Calculated properties

Cm3SbO7 (Cmcm) by r2SCAN → energy above hull 0.0 meV/atom, cohesive energy 6.07 eV/atom, density 10.28 g/cm³, net moment 0.00 μB per formula unit, formation energy with spin-orbit coupling -2.980 eV/atom